Calculated properties

GGA-PBEsol gives Nb6BiSb (Pm-3) a mean density of states in a window of roughly ±0.4 eV centred on EF of 0.570 states/eV per atom.
GGA-PBE predicts that NiCo2Si6 (Immm) has a mean density of states in a window of roughly ±0.4 eV centred on EF of 0.231 states/eV per atom.
PW91 predicts that a neutral Ti vacancy in HfTiN2 (Pmmn) (32-atom cell) has a mean density of states in a window of roughly ±0.4 eV centred on EF of 0.356 states/eV per atom.
GGA-PBEsol predicts that a neutral Ni-on-Si antisite in VNiSi (F-43m) (24-atom cell) (remark: doubtful) has a mean density of states in a window of roughly ±0.4 eV centred on EF of 0.767 states/eV per atom and a spin polarization around the Fermi energy of 34.16 %.
rev-vdW-DF2 predicts that InRu (Pm-3m) (remark: doubtful) has a mean density of states in a window of roughly ±0.4 eV centred on EF of 0.916 states/eV per atom.
GGA-PBEsol gives the neutral Zn vacancy (VZn) in ZnSnAs2 (zinc tin diarsenide) (R3m) (calculated in a cell of 28 atoms) a mean density of states in a window of roughly ±0.4 eV centred on EF of 0.216 states/eV per atom.
GGA-PBE predicts that Ge substituting for As (site 1 of 4) in Ga2NAs (P3m1) (8.33% Ge) has a mean density of states in a window of roughly ±0.4 eV centred on EF of 0.127 states/eV per atom.
GGA-PBEsol gives a neutral H interstitial in δ′-Ti2N (I41/amd) (30-atom cell) a mean density of states in a window of roughly ±0.4 eV centred on EF of 0.497 states/eV per atom.
r²SCAN predicts that Zr2PtZn (P4mm) has a mean density of states in a window of roughly ±0.4 eV centred on EF of 0.542 states/eV per atom.
PBE+D3(BJ) predicts that the neutral Mo vacancy (VMo) in MoTaS2Se2 (P3m1) (calculated in a cell of 24 atoms) has a mean density of states in a window of roughly ±0.4 eV centred on EF of 0.553 states/eV per atom.
LDA predicts that neutral antisite N on the C sublattice (NC) in Ti2CN (P4/mmm) (calculated in a cell of 32 atoms) has a mean density of states in a window of roughly ±0.4 eV centred on EF of 0.326 states/eV per atom.
GGA-PBE predicts that HfTaNbC3 (P3m1) has a mean density of states in a window of roughly ±0.4 eV centred on EF of 0.293 states/eV per atom.
GGA-PBE gives MgCuAl2 (Cmcm) a mean density of states in a window of roughly ±0.4 eV centred on EF of 0.268 states/eV per atom.
GGA-PBEsol gives Mg substituting for In in AuInGe2N4 (I-4) (1 in 4) (remark: doubtful) a mean density of states in a window of roughly ±0.4 eV centred on EF of 0.142 states/eV per atom.
r2SCAN+D3(BJ) predicts that S on the As site (SAs) in Ga4AsSb3 (R3m) (on 1 of 4 sublattice sites) has a mean density of states in a window of roughly ±0.4 eV centred on EF of 0.082 states/eV per atom.
r2SCAN+rVV10 predicts that NbW2MoS8 (P-6m2) has a mean density of states in a window of roughly ±0.4 eV centred on EF of 0.181 states/eV per atom.
r²SCAN predicts that Ta substituting for Nb in NbRu2Al (Fm-3m) (1 in 8) has a mean density of states in a window of roughly ±0.4 eV centred on EF of 0.066 states/eV per atom.
GGA-PBEsol predicts that C15 HfZn2 (Fd-3m) has a mean density of states in a window of roughly ±0.4 eV centred on EF of 0.924 states/eV per atom.
GGA-PBEsol predicts that PdAuAg6 (P4/mmm) has a mean density of states in a window of roughly ±0.4 eV centred on EF of 0.249 states/eV per atom.
GGA-PBEsol gives Al3V3C4O4 (Pm) a mean density of states in a window of roughly ±0.4 eV centred on EF of 0.329 states/eV per atom, a spin polarization around the Fermi energy of 55.42 % and a maximum local spin moment of 1.147 μ_B.
WC gives Ti6CN5 (Cmmm) a mean density of states in a window of roughly ±0.4 eV centred on EF of 0.385 states/eV per atom.
GGA-PBE predicts that neutral antisite Be on the Mn sublattice (BeMn) (site 1 of 2) in Ti8Mn4Be3Os (Pm-3m) (calculated in a cell of 32 atoms) has a mean density of states in a window of roughly ±0.4 eV centred on EF of 0.672 states/eV per atom.
GGA-PBEsol gives Cu on the Ru site (CuRu) in ReRuB4 (P-6m2) (on 1 of 4 sublattice sites) a mean density of states in a window of roughly ±0.4 eV centred on EF of 0.209 states/eV per atom.
GGA-PBEsol predicts that C15 CaIr2 (Fd-3m) has a mean density of states in a window of roughly ±0.4 eV centred on EF of 0.881 states/eV per atom.
GGA-PBEsol gives a neutral Co interstitial (Co_i) in CoNi3Si8 (Pmmm) (calculated in a cell of 24 atoms) a mean density of states in a window of roughly ±0.4 eV centred on EF of 0.198 states/eV per atom.
TPSS gives Au4Pb2P3Sb (Cm) a mean density of states in a window of roughly ±0.4 eV centred on EF of 0.336 states/eV per atom.
LDA gives Ga on the Sn site (GaSn) (next to 1 Ge and 3 Sn) in GeSn3 (P2/m) (4.17% Ga substitution) a mean density of states in a window of roughly ±0.4 eV centred on EF of 0.156 states/eV per atom.
GGA-PBEsol predicts that Zn on the Si site (ZnSi) in A15 trichromium silicide (12.5% Zn substitution) has a mean density of states in a window of roughly ±0.4 eV centred on EF of 0.674 states/eV per atom.
r²SCAN predicts that As substituting for P in BaPtP (P213) (1 in 16) has a mean density of states in a window of roughly ±0.4 eV centred on EF of 0.379 states/eV per atom.
GGA-PBE predicts that Ru on the Co site (RuCo) (site 2 of 2) in C14 TaCo2 (on 1 of 24 sublattice sites) has a mean density of states in a window of roughly ±0.4 eV centred on EF of 1.406 states/eV per atom, a spin polarization around the Fermi energy of -6.07 % and a maximum local spin moment of 0.531 μ_B.
r²SCAN gives VC (vanadium(IV) carbide) (Immm) a mean density of states in a window of roughly ±0.4 eV centred on EF of 0.520 states/eV per atom.
r²SCAN gives a two-dimensional (2D) nanosheet of HfZr2TaS8 (remark: doubtful) a mean density of states in a window of roughly ±0.4 eV centred on EF of 0.306 states/eV per atom.